DD-PBE0 on HSE06 geometries gives Ge on Al's site next to Si on Al's site in wurtzite AlN (space group P63mc) (charge -1, spin 1/2, about Cs symmetry) (remark: this charge is never the stable one) a net spin on all the Al atoms of 0.22 electrons, a net spin on all the Ge atoms of 0.44 electrons, a net spin on all the N atoms of 0.33 electrons and a net spin on all the Si atoms of 0.01 electrons.
r2SCAN+rVV10//rev-vdW-DF2 gives the surface reaction Ir(CH2CHCH2)(CO)3_ads → Ir(CH2CHCH2)(CO)2_ads + CO_ads over Ir(100) (remark: this method puts whole depositions too far uphill) a reaction energy (each species adsorbed separately) of -0.45 eV.